| Crystal | Space group | System | Theory | Remark | Result |
|---|---|---|---|---|---|
| Ba2ZnS3 | Pnma | temp. 600 K | r2SCAN+rVV10 | - | lattice heat conductivity 1.1 W/(m K); lattice thermal conductivity without isotope scattering 1.1 W/(m K); lattice contribution to the thermal conductivity with 100 nm grains 0.89 W/(m K); lattice thermal diffusivity (D_lat) 0.68 mm²/s; constant-volume volumetric heat capacity ρc_v 1.55 MJ/(m³ K); heat-capacity-weighted anharmonic linewidth (% of frequency) 4.9 |
| La3MoN5 | I4/mcm | mobile electrons | r2SCAN+SOC | The undoped crystal's own electrons and holes change the coefficient by 10 μV/K or more up to 10¹⁹ per cm³ at 900 K, and the second set's often at heavier doping and lower temperature too. Those values hang on the gap, and on giving electrons and holes the same relaxation time. r2SCAN usually makes a gap too narrow. HSE06 gives these bands a gap of 1.48 eV | S (300 K, doping 1e+18 cm⁻³) -600 μV K⁻¹; S (300 K, doping 1e+19 cm⁻³) -403 μV K⁻¹; S (300 K, doping 1e+20 cm⁻³) -220 μV K⁻¹; S (300 K, doping 1e+21 cm⁻³) -82 μV K⁻¹ |